DFT results

rhombohedral Mg3IrFeO6 in #167 / PBE+U / E_f: -1.95 eV atom⁻¹
hexagonal GaN in #194 / DFT-LDA / modulus of rigidity (Hill average): 62.11 GPa / modulus of elasticity (Hill average): 171.3 GPa / total energy per atom referenced to the wurtzite (B4) structure: 581.3 meV per atom / ν_H: 0.380 [observed: GaN (P63mc): shear modulus = 118 GPa, Young's modulus = 294 GPa; GaN (wurtzite, P63mc): Poisson's ratio = 0.23]
orthorhombic ordered W0.5Mo0.5O3 in #74, -1.5% (001) biaxial strain / PET-MAD-S 1.6 (machine-learned potential) / average volume per atom: 13.9 Å³ per atom
orthorhombic MnFe2Ni3 in #47, -0.75% (100) biaxial strain / DFT (PBEsol) / average volume per atom: 10.6 Å³ per atom